amorphous indium gallium zinc oxide with an atomic ratio of In:Ga:Zn = 10:1:1, O atom (neighbours In at 2.19 Å (which has 6 O), In at 2.20 Å (5 O), In at 2.25 Å (6 O)), defect-free, melt-quenched sample 4; r2SCAN (remark: not checked against measurements; a learned potential made the glass); initial-state contribution to the O 1s binding energy shift from the average over O atoms in the defect-free film 0.00 eV
amorphous indium gallium zinc oxide with an atomic ratio of In:Ga:Zn = 2:1:2, O atom (bonded to 1 In and 2 Zn; to 1 In, 1 Ga and 2 Zn without the defect; 2.02 Å from the defect) at an O vacancy (charge +2; the missing O was bonded to 3 In and 1 Zn; nearest metals In at 2.1 Å, Zn at 2.1 Å, In at 2.3 Å, In at 2.7 Å and In at 3.3 Å); r2SCAN (remark: not checked against measurements; a learned potential made the glass; without the cell's charged background, about 0.2 eV higher per unit of positive charge; with the core hole its sign may differ); initial-state contribution to the O 1s binding energy shift from the average over O atoms in the defect-free film 0.21 eV; O 1s binding energy shift in the initial-state approximation, relative to the same atom without the defect 0.09 eV
amorphous indium gallium zinc oxide with an atomic ratio of In:Ga:Zn = 3:1:1, O atom (bonded to 2 In and 2 Zn; 3.32 Å from the defect) at an O vacancy (charge +2; the missing O was bonded to 4 In; nearest metals In at 2.3 Å, In at 2.4 Å, In at 2.5 Å, In at 2.6 Å and In at 3.6 Å); r2SCAN (remark: not checked against measurements; a learned potential made the glass; without the cell's charged background, about 0.2 eV higher per unit of positive charge; with the core hole its sign may differ); initial-state contribution to the O 1s binding energy shift from the average over O atoms in the defect-free film 0.20 eV; O 1s binding energy shift in the initial-state approximation, relative to the same atom without the defect 0.20 eV
amorphous indium gallium zinc oxide with an atomic ratio of In:Ga:Zn = 1:3:6, O atom (bonded to 1 Ga and 3 Zn; 3.03 Å from the defect) at interstitial H (charge -1; as a hydroxyl; nearest metals Zn at 2.4 Å, Zn at 2.4 Å, In at 2.6 Å, Zn at 2.7 Å and Zn at 2.7 Å); r2SCAN (remark: not checked against measurements; a learned potential made the glass; metals trap two of the electrons, and in HSE06 such forms are almost never as stable as charge +1; without the cell's charged background, about 0.2 eV higher per unit of positive charge; with the core hole its sign may differ); initial-state contribution to the O 1s binding energy shift from the average over O atoms in the defect-free film 0.04 eV; O 1s binding energy shift in the initial-state approximation, relative to the same atom without the defect -0.17 eV
amorphous oxide of In and Ga in the atomic ratio 1:1, O atom (neighbours Ga at 1.82 Å (which has 4 O), In at 2.11 Å (6 O), In at 2.14 Å (5 O); 3.94 Å from the defect) at interstitial H (charge -1; as H on metal; nearest metals In at 1.8 Å, Ga at 2.3 Å, Ga at 2.9 Å, In at 3.0 Å and Ga at 3.2 Å); r2SCAN (remark: not checked against measurements; a learned potential made the glass; usually not the lowest form at this charge; without the cell's charged background, about 0.2 eV higher per unit of positive charge; with the core hole its sign may differ); initial-state contribution to the O 1s binding energy shift from the average over O atoms in the defect-free film -0.32 eV; O 1s binding energy shift in the initial-state approximation, relative to the same atom without the defect -0.49 eV
amorphous indium gallium zinc oxide with an atomic ratio of In:Ga:Zn = 1:4:1, O atom (bonded to 3 Ga; 3.86 Å from the defect) at interstitial H (charge +1; as a hydroxyl; nearest metals Ga at 2.5 Å, Zn at 2.5 Å, In at 3.0 Å, Ga at 3.4 Å and In at 3.4 Å); r2SCAN (remark: not checked against measurements; a learned potential made the glass; without the cell's charged background, about 0.2 eV higher per unit of positive charge; with the core hole its sign may differ); initial-state contribution to the O 1s binding energy shift from the average over O atoms in the defect-free film 0.21 eV; O 1s binding energy shift in the initial-state approximation, relative to the same atom without the defect 0.02 eV
InGaZnO4 in the amorphous state, O atom (bonded to 2 In, 1 Ga and 1 Zn; to 1 In, 1 Ga and 1 Zn without the defect; 3.64 Å from the defect) at an O vacancy holding one H (charge -1; as H on metal; the missing O was bonded to 1 In, 1 Ga and 2 Zn; nearest metals Ga at 1.7 Å, Zn at 2.0 Å, Zn at 2.4 Å, In at 3.1 Å and Ga at 3.2 Å); r2SCAN (remark: not checked against measurements; a learned potential made the glass; it may ionize in a larger cell; metals trap two of the electrons, and in HSE06 such forms are almost never as stable as charge +1; without the cell's charged background, about 0.2 eV higher per unit of positive charge; with the core hole its sign may differ); initial-state contribution to the O 1s binding energy shift from the average over O atoms in the defect-free film -0.32 eV; O 1s binding energy shift in the initial-state approximation, relative to the same atom without the defect 0.41 eV
amorphous In-Ga oxide (In:Ga = 1:2), O atom (bonded to 2 In and 1 Ga; 3.58 Å from the defect) at interstitial H (charge -1; as a hydroxyl; nearest metals In at 2.4 Å, In at 2.7 Å, In at 2.7 Å, In at 2.8 Å and In at 3.0 Å); r2SCAN (remark: not checked against measurements; a learned potential made the glass; it may ionize in a larger cell; metals trap two of the electrons, and in HSE06 such forms are almost never as stable as charge +1; includes a lasting rearrangement of the glass; without the cell's charged background, about 0.2 eV higher per unit of positive charge; with the core hole its sign may differ); initial-state contribution to the O 1s binding energy shift from the average over O atoms in the defect-free film -0.23 eV; O 1s binding energy shift in the initial-state approximation, relative to the same atom without the defect 0.10 eV
amorphous In-Ga-Zn oxide (In:Ga:Zn = 1:3:2), O atom (bonded to 2 Ga and 1 Zn; 3.16 Å from the defect) at an O vacancy (charge 0; the missing O was bonded to 2 In and 1 Ga; nearest metals In at 1.6 Å, Ga at 1.9 Å, In at 2.0 Å, Ga at 3.2 Å and Ga at 3.2 Å); r2SCAN (remark: not checked against measurements; a learned potential made the glass; with the core hole its sign may differ); initial-state contribution to the O 1s binding energy shift from the average over O atoms in the defect-free film 0.45 eV; O 1s binding energy shift in the initial-state approximation, relative to the same atom without the defect 0.10 eV
amorphous oxide of In and Zn in the atomic ratio 1:1, O atom (bonded to 2 In and 2 Zn; 3.16 Å from the defect) at an O vacancy (charge +2; the missing O was bonded to 2 In and 1 Zn; nearest metals In at 2.1 Å, Zn at 2.2 Å, In at 2.3 Å, Zn at 2.9 Å and In at 2.9 Å); r2SCAN (remark: not checked against measurements; a learned potential made the glass; without the cell's charged background, about 0.2 eV higher per unit of positive charge; with the core hole its sign may differ); initial-state contribution to the O 1s binding energy shift from the average over O atoms in the defect-free film 0.56 eV; O 1s binding energy shift in the initial-state approximation, relative to the same atom without the defect 0.25 eV
amorphous In-Zn oxide (In:Zn = 1:3), O atom (neighbours Zn at 1.98 Å (which has 4 O), Zn at 1.99 Å (4 O), Zn at 2.06 Å (3 O), In at 2.10 Å (5 O); 2.74 Å from the defect) at an O vacancy (charge 0; the missing O was bonded to 2 In and 2 Zn; nearest metals Zn at 1.6 Å, Zn at 1.8 Å, In at 1.9 Å, In at 2.8 Å and Zn at 2.9 Å); r2SCAN (remark: not checked against measurements; a learned potential made the glass; with the core hole its sign may differ); initial-state contribution to the O 1s binding energy shift from the average over O atoms in the defect-free film 0.31 eV; O 1s binding energy shift in the initial-state approximation, relative to the same atom without the defect 0.21 eV
amorphous oxide of In and Zn in the atomic ratio 1:5, O atom (neighbours Zn at 2.02 Å (which has 5 O), Zn at 2.05 Å (5 O), In at 2.20 Å (6 O), In at 2.26 Å (5 O)), defect-free, melt-quenched sample 2; r2SCAN (remark: not checked against measurements; a learned potential made the glass); initial-state contribution to the O 1s binding energy shift from the average over O atoms in the defect-free film -0.13 eV
amorphous In-Ga-Zn oxide (In:Ga:Zn = 2:2:1), O atom (bonded to 1 In, 1 Ga and 1 Zn; to 1 In, 1 Ga and 2 Zn without the defect; 3.99 Å from the defect) at interstitial H (charge +1; as a hydroxyl; nearest metals In at 2.4 Å, In at 2.6 Å, Ga at 2.7 Å, In at 3.1 Å and In at 3.3 Å); r2SCAN (remark: not checked against measurements; a learned potential made the glass; includes a lasting rearrangement of the glass; without the cell's charged background, about 0.2 eV higher per unit of positive charge; with the core hole its sign may differ); initial-state contribution to the O 1s binding energy shift from the average over O atoms in the defect-free film -0.12 eV; O 1s binding energy shift in the initial-state approximation, relative to the same atom without the defect 0.22 eV
amorphous oxide of In and Zn in the atomic ratio 1:2, O atom (bonded to 1 In and 3 Zn; to 2 In and 3 Zn without the defect; 2.69 Å from the defect) at interstitial H (charge -1; as H on metal; nearest metals Zn at 1.5 Å, In at 2.2 Å, Zn at 2.5 Å, In at 2.6 Å and Zn at 2.8 Å); r2SCAN (remark: not checked against measurements; a learned potential made the glass; usually not the lowest form at this charge; includes a lasting rearrangement of the glass; without the cell's charged background, about 0.2 eV higher per unit of positive charge; with the core hole its sign may differ); initial-state contribution to the O 1s binding energy shift from the average over O atoms in the defect-free film 0.34 eV; O 1s binding energy shift in the initial-state approximation, relative to the same atom without the defect -0.30 eV
amorphous oxide of Ga and Zn in the atomic ratio 5:1, interstitial H (charge +1); r2SCAN (remark: not checked against measurements; a learned potential made the glass; without the cell's charged background, about 0.2 eV higher per unit of positive charge; with the core hole its sign may differ; some sites include a lasting rearrangement of the glass); O 1s core-level shift ΔEB in the initial-state approximation, averaged over O within 4 Å of the defect excluding hydroxyl groups and referenced to those atoms without the defect (mean value for 8 sites) 0.10 eV; initial-state O 1s core-level shift (CLS) in binding energy, averaged over non-OH O within a 4 Å radius of the defect versus the same atoms in the pristine host, lowest among 8 defect sites -0.13 eV; ΔBE(O 1s) (initial state, with defect minus without for the same atoms, mean over non-OH O at r ≤ 4 Å from the defect, max over 8 sites) 0.31 eV
amorphous indium gallium zinc oxide with an atomic ratio of In:Ga:Zn = 1:1:2, O atom (of a hydroxyl; neighbours Ga at 1.88 Å (which has 4 O), Zn at 2.03 Å (3 O), In at 2.30 Å (6 O); H at 1.033 Å; 1.03 Å from the defect) at interstitial H (charge -1; as a hydroxyl; nearest metals Ga at 2.3 Å, Zn at 2.4 Å, Zn at 2.5 Å, Ga at 2.6 Å and In at 2.8 Å); r2SCAN (remark: not checked against measurements; a learned potential made the glass; metals trap two of the electrons, and in HSE06 such forms are almost never as stable as charge +1; includes a lasting rearrangement of the glass; without the cell's charged background, about 0.2 eV higher per unit of positive charge; with the core hole its sign may differ); initial-state contribution to the O 1s binding energy shift from the average over O atoms in the defect-free film 0.97 eV; O 1s binding energy shift in the initial-state approximation, relative to the same atom without the defect 0.34 eV
amorphous indium gallium zinc oxide with an atomic ratio of In:Ga:Zn = 2:1:3, O atom (bonded to 1 In and 3 Zn; 2.52 Å from the defect) at interstitial H (charge -1; as H on metal; nearest metals Zn at 1.6 Å, Zn at 1.7 Å, In at 2.9 Å, In at 3.1 Å and Zn at 3.3 Å); r2SCAN (remark: not checked against measurements; a learned potential made the glass; usually not the lowest form at this charge; without the cell's charged background, about 0.2 eV higher per unit of positive charge; with the core hole its sign may differ); initial-state contribution to the O 1s binding energy shift from the average over O atoms in the defect-free film -0.39 eV; O 1s binding energy shift in the initial-state approximation, relative to the same atom without the defect -0.23 eV
Ga2O3 in the amorphous state, O atom (bonded to 4 Ga; 3.33 Å from the defect) at an O vacancy (charge 0; the missing O was bonded to 3 Ga; nearest metals Ga at 1.3 Å, Ga at 1.7 Å, Ga at 2.4 Å, Ga at 3.3 Å and Ga at 3.7 Å); r2SCAN (remark: not checked against measurements; a learned potential made the glass; with the core hole its sign may differ); initial-state contribution to the O 1s binding energy shift from the average over O atoms in the defect-free film -0.33 eV; O 1s binding energy shift in the initial-state approximation, relative to the same atom without the defect 0.10 eV
amorphous In-Ga oxide (In:Ga = 3:1), O atom (bonded to 2 In and 1 Ga; 1.50 Å from the defect) at interstitial H (charge +1; as a hydroxyl; nearest metals Ga at 2.4 Å, In at 2.5 Å, Ga at 2.5 Å, In at 2.5 Å and In at 2.6 Å); r2SCAN (remark: not checked against measurements; a learned potential made the glass; the structure isn't a minimum in HSE06; without the cell's charged background, about 0.2 eV higher per unit of positive charge; with the core hole its sign may differ); initial-state contribution to the O 1s binding energy shift from the average over O atoms in the defect-free film 0.11 eV; O 1s binding energy shift in the initial-state approximation, relative to the same atom without the defect 0.35 eV
amorphous oxide of In and Ga in the atomic ratio 2:1, O atom (bonded to 2 In and 1 Ga; 2.65 Å from the defect) at an O vacancy holding one H (charge +1; as H on metal; the missing O was bonded to 3 In and 1 Ga; nearest metals In at 2.1 Å, Ga at 2.1 Å, In at 2.4 Å, In at 2.6 Å and In at 3.3 Å); r2SCAN (remark: not checked against measurements; a learned potential made the glass; without the cell's charged background, about 0.2 eV higher per unit of positive charge; with the core hole its sign may differ); initial-state contribution to the O 1s binding energy shift from the average over O atoms in the defect-free film -0.38 eV; O 1s binding energy shift in the initial-state approximation, relative to the same atom without the defect -0.01 eV
amorphous oxide of In and Ga in the atomic ratio 1:5, O atom (bonded to 1 In and 2 Ga; 3.70 Å from the defect) at an O vacancy holding one H (charge +1; as H on metal; the missing O was bonded to 1 In and 3 Ga; nearest metals Ga at 2.0 Å, In at 2.3 Å, Ga at 2.4 Å, Ga at 2.9 Å and In at 3.6 Å); r2SCAN (remark: not checked against measurements; a learned potential made the glass; without the cell's charged background, about 0.2 eV higher per unit of positive charge; with the core hole its sign may differ); initial-state contribution to the O 1s binding energy shift from the average over O atoms in the defect-free film 0.64 eV; O 1s binding energy shift in the initial-state approximation, relative to the same atom without the defect 0.02 eV
amorphous In-Ga-Zn oxide (In:Ga:Zn = 4:1:1), O atom (bonded to 2 In and 2 Ga; 3.10 Å from the defect) at interstitial H (charge -1; as a hydroxyl; nearest metals In at 2.4 Å, In at 2.5 Å, In at 2.8 Å, In at 2.9 Å and In at 2.9 Å); r2SCAN (remark: not checked against measurements; a learned potential made the glass; it may ionize in a larger cell; metals trap two of the electrons, and in HSE06 such forms are almost never as stable as charge +1; includes a lasting rearrangement of the glass; without the cell's charged background, about 0.2 eV higher per unit of positive charge; with the core hole its sign may differ); initial-state contribution to the O 1s binding energy shift from the average over O atoms in the defect-free film 0.61 eV; O 1s binding energy shift in the initial-state approximation, relative to the same atom without the defect 0.18 eV
amorphous oxide of In and Zn in the atomic ratio 2:1, O atom (bonded to 4 In; to 3 In without the defect; 3.36 Å from the defect) at interstitial H (charge -1; as a hydroxyl; nearest metals In at 2.5 Å, Zn at 2.6 Å, In at 2.7 Å, In at 2.9 Å and In at 2.9 Å); r2SCAN (remark: not checked against measurements; a learned potential made the glass; it may ionize in a larger cell; metals trap two of the electrons, and in HSE06 such forms are almost never as stable as charge +1; includes a lasting rearrangement of the glass; without the cell's charged background, about 0.2 eV higher per unit of positive charge; with the core hole its sign may differ); initial-state contribution to the O 1s binding energy shift from the average over O atoms in the defect-free film -0.15 eV; O 1s binding energy shift in the initial-state approximation, relative to the same atom without the defect -0.25 eV
amorphous Ga-Zn oxide (Ga:Zn = 2:1), O atom (bonded to 3 Ga; 2.84 Å from the defect) at an O vacancy holding two H (charge +2; as one H on metal and a hydroxyl; the missing O was bonded to 3 Ga; nearest metals Ga at 1.6 Å, Ga at 2.0 Å, Ga at 2.7 Å, Ga at 3.4 Å and Ga at 3.4 Å); r2SCAN (remark: not checked against measurements; a learned potential made the glass; includes a lasting rearrangement of the glass; without the cell's charged background, about 0.2 eV higher per unit of positive charge; with the core hole its sign may differ); initial-state contribution to the O 1s binding energy shift from the average over O atoms in the defect-free film -0.01 eV; O 1s binding energy shift in the initial-state approximation, relative to the same atom without the defect 0.07 eV
amorphous oxide of In and Zn in the atomic ratio 5:1, O atom (bonded to 3 In and 1 Zn; 3.11 Å from the defect) at an O vacancy holding one H (charge +1; as H on metal; the missing O was bonded to 1 In and 2 Zn; nearest metals In at 1.8 Å, Zn at 2.1 Å, Zn at 2.7 Å, In at 3.6 Å and In at 3.6 Å); r2SCAN (remark: not checked against measurements; a learned potential made the glass; without the cell's charged background, about 0.2 eV higher per unit of positive charge; with the core hole its sign may differ); initial-state contribution to the O 1s binding energy shift from the average over O atoms in the defect-free film 0.25 eV; O 1s binding energy shift in the initial-state approximation, relative to the same atom without the defect -0.02 eV
amorphous indium gallium zinc oxide with an atomic ratio of In:Ga:Zn = 5:1:6, O atom (bonded to 1 Ga and 2 Zn; 2.43 Å from the defect) at an O vacancy holding one H (charge -1; as H on metal; the missing O was bonded to 1 In, 1 Ga and 2 Zn; nearest metals Zn at 1.9 Å, Ga at 1.9 Å, In at 2.2 Å, Zn at 2.3 Å and Zn at 3.4 Å); r2SCAN (remark: not checked against measurements; a learned potential made the glass; it may ionize in a larger cell; metals trap two of the electrons, and in HSE06 such forms are almost never as stable as charge +1; without the cell's charged background, about 0.2 eV higher per unit of positive charge; with the core hole its sign may differ); initial-state contribution to the O 1s binding energy shift from the average over O atoms in the defect-free film -0.12 eV; O 1s binding energy shift in the initial-state approximation, relative to the same atom without the defect 0.09 eV
amorphous indium gallium zinc oxide with an atomic ratio of In:Ga:Zn = 4:2:3, O atom (bonded to 2 In and 1 Zn; 3.22 Å from the defect) at interstitial H (charge -1; as H on metal; nearest metals In at 1.9 Å, In at 1.9 Å, Ga at 2.8 Å, Ga at 2.9 Å and In at 3.2 Å); r2SCAN (remark: not checked against measurements; a learned potential made the glass; usually not the lowest form at this charge; without the cell's charged background, about 0.2 eV higher per unit of positive charge; with the core hole its sign may differ); initial-state contribution to the O 1s binding energy shift from the average over O atoms in the defect-free film -0.78 eV; O 1s binding energy shift in the initial-state approximation, relative to the same atom without the defect -0.12 eV
In2O3 in the amorphous state, O atom (bonded to 3 In; to 4 In without the defect; 2.74 Å from the defect) at an O vacancy (charge +2; the missing O was bonded to 3 In; nearest metals In at 2.5 Å, In at 2.7 Å, In at 2.8 Å, In at 2.9 Å and In at 3.6 Å); r2SCAN (remark: not checked against measurements; a learned potential made the glass; without the cell's charged background, about 0.2 eV higher per unit of positive charge; with the core hole its sign may differ); initial-state contribution to the O 1s binding energy shift from the average over O atoms in the defect-free film 0.16 eV; O 1s binding energy shift in the initial-state approximation, relative to the same atom without the defect 0.23 eV
amorphous indium gallium zinc oxide with an atomic ratio of In:Ga:Zn = 2:1:1, O atom (bonded to 1 In, 1 Ga and 1 Zn; 2.59 Å from the defect) at interstitial H (charge -1; as H on metal; nearest metals In at 1.7 Å, In at 2.1 Å, Zn at 2.5 Å, In at 3.2 Å and In at 3.4 Å); r2SCAN (remark: not checked against measurements; a learned potential made the glass; usually not the lowest form at this charge; includes a lasting rearrangement of the glass; without the cell's charged background, about 0.2 eV higher per unit of positive charge; with the core hole its sign may differ); initial-state contribution to the O 1s binding energy shift from the average over O atoms in the defect-free film -0.17 eV; O 1s binding energy shift in the initial-state approximation, relative to the same atom without the defect 0.07 eV
amorphous In-Ga-Zn oxide (In:Ga:Zn = 1:1:4), O atom (bonded to 2 In and 2 Zn; 2.99 Å from the defect) at an O vacancy (charge +2; the missing O was bonded to 1 In, 1 Ga and 2 Zn; nearest metals Ga at 2.0 Å, Zn at 2.1 Å, Zn at 2.6 Å, In at 2.7 Å and Zn at 3.2 Å); r2SCAN (remark: not checked against measurements; a learned potential made the glass; includes a lasting rearrangement of the glass; without the cell's charged background, about 0.2 eV higher per unit of positive charge; with the core hole its sign may differ); initial-state contribution to the O 1s binding energy shift from the average over O atoms in the defect-free film 0.23 eV; O 1s binding energy shift in the initial-state approximation, relative to the same atom without the defect 0.28 eV
amorphous indium gallium zinc oxide with an atomic ratio of In:Ga:Zn = 5:1:3, O atom (neighbours Zn at 1.84 Å (which has 4 O), In at 2.07 Å (5 O), In at 2.12 Å (5 O); 3.06 Å from the defect) at an O vacancy holding one H (charge +1; as H on metal; the missing O was bonded to 3 In and 1 Zn; nearest metals In at 1.9 Å, In at 2.5 Å, In at 2.5 Å, Zn at 2.6 Å and In at 3.3 Å); r2SCAN (remark: not checked against measurements; a learned potential made the glass; includes a lasting rearrangement of the glass; without the cell's charged background, about 0.2 eV higher per unit of positive charge; with the core hole its sign may differ); initial-state contribution to the O 1s binding energy shift from the average over O atoms in the defect-free film -0.74 eV; O 1s binding energy shift in the initial-state approximation, relative to the same atom without the defect -0.60 eV